Computed values

We ran r2SCAN+U on Sr2CuAtO6 (space group I4/m, #87) and found that its electric field gradient V_zz at Sr is -4.54 ×10²¹ V/m², its asymmetry parameter η of the Sr EFG tensor is 0.00, its absolute value of eQV_zz/h at the strontium nucleus is 33.5 MHz, its maximum strontium nuclear quadrupole resonance (NQR) frequency is 5.58 MHz, its electric field gradient V_zz at Cu is -15.8 ×10²¹ V/m² and its asymmetry parameter η of the Cu EFG tensor is 0.00.